Calculated properties

* polar orthorhombic ZrO2 with Ge substituting for 6.25% of the cations, (001) film at -1% biaxial strain, one quasi-random Zr30Ge2O64 cell: r2SCAN+rVV10 ECN(Ge) 5.7, average length of bonds to Ge 1.920 Å, ECN(Zr) 6.6, average length of bonds to Zr 2.131 Å, ECN(O) 3.2, average length of bonds to O 2.112 Å
* monoclinic P21/c Hf0.5Zr0.5O2 doped with 6.25% Ge on the cation sites, clamped to the polar phase's (001) plane at -3% biaxial strain, in its own lowest orientation, one quasi-random Hf15Zr15Ge2O64 cell: r2SCAN+rVV10 ECN(Ge) 5.7, average length of bonds to Ge 1.912 Å, ECN(Hf) 6.5, average length of bonds to Hf 2.102 Å, ECN(Zr) 6.4, average length of bonds to Zr 2.109 Å